{"formula": "AlZr₂Se₆", "sg": "No. 156", "xc": "r2SCAN+rVV10", "calculated band gap [eV]": 0.00}
{"formula": "Ba₃SrTi₂Tc₂O₁₂", "sg": "No. 224", "xc": "DFT (r2SCAN)", "calculated band gap [eV]": 0.41}
{"formula": "Be₄As₂S", "sg": "No. 137", "xc": "hybrid DFT (HSE06)", "calculated band gap [eV]": 1.23}
{"formula": "YAg₂ScO₄", "sg": "No. 164", "xc": "DFT (r2SCAN)", "calculated band gap [eV]": 2.72}
{"formula": "W₇Ge₃", "sg": "No. 129", "case": "spin polarisation off", "xc": "DFT (r2SCAN)", "calculated band gap [eV]": 0.00}
{"formula": "Rb₃CdO₂(NO₃)", "sg": "No. 15", "xc": "DFT (r2SCAN)", "calculated band gap [eV]": 1.42}
{"formula": "TiWB₂", "sg": "No. 26", "xc": "DFT (r2SCAN)", "calculated band gap [eV]": 0.00}
{"formula": "Mg₂V₃S₅", "sg": "No. 187", "xc": "DFT (r2SCAN)", "calculated band gap [eV]": 1.35}